Within DFT (PBEsol), Ba2ZrSnO6 (Fm-3m) (at 4 GPa) (remark: without LO-TO splitting) is found to have a top optical phonon of 797 cm-1. Within DFT (PBEsol), CaTl2I4 (C2/m) is found to have a volume of 40 Å³/atom.